With GGA-PBE, we obtain for KO3Cl (Pnma) (+6.75% shear strain between [001] and [100]) (remark: doubtful) a hole effective mass m_h* harmonically averaged over directions of 6.564 mₑ.

With AM05, we obtain for GeSi2O6 (C222) (remark: doubtful) a hole effective mass m_h* harmonically averaged over directions of 2.857 mₑ.

Calculations on MgCdTe2 (P3m1) (at 4 GPa) with optB88-vdW yield a hole effective mass m_h* harmonically averaged over directions of 0.322 mₑ.

Calculations on a two-dimensional (2D) nanosheet of GaTe (-0.75% biaxial strain in its plane) with r²SCAN yield a hole effective mass m_h* harmonically averaged over directions of 2.169 mₑ, a strain energy of 1.209 meV atom⁻¹ and an average in-plane stress (tensile positive) of -0.630 N/m.

With r²SCAN, we obtain for thortveitite-type In2Ge2O7 a hole effective mass m_h* harmonically averaged over directions of 1.384 mₑ.

Calculations on InYF6 (P4/mmm) (-1.5% biaxial strain in the (110) plane) with GGA-PBEsol (remark: doubtful) yield a hole effective mass m_h* harmonically averaged over directions of 3.358 mₑ.

With GGA-PBEsol, we obtain for ZrO2 (Pca2_1) (+2% biaxial strain in the (100) plane) a hole effective mass m_h* harmonically averaged over directions of 1.822 mₑ, a strain energy of 11.13 meV atom⁻¹ and an average in-plane stress (tensile positive) of 8.249 GPa.

With rev-vdW-DF2, we obtain for Ge2SSe (Pmn2_1) (+2.4% biaxial strain in the (010) plane, other dimensions held) (remark: doubtful) a hole effective mass m_h* harmonically averaged over directions of 0.432 mₑ.

Calculations on SnZrHfO6 (P3m1) (at 5 GPa) with GGA-PBE yield a hole effective mass m_h* harmonically averaged over directions of 0.985 mₑ.

With r²SCAN, we obtain for YScMgO4 (Aem2) (remark: doubtful) a hole effective mass m_h* harmonically averaged over directions of 1.296 mₑ.

With LDA, we obtain for Zn2Pb3S3Se2 (R3m) a hole effective mass m_h* harmonically averaged over directions of 0.644 mₑ.

With WC, we obtain for Na2GeO3 (Cmc2_1) (-3% biaxial strain in the (001) plane) a hole effective mass m_h* harmonically averaged over directions of 3.342 mₑ.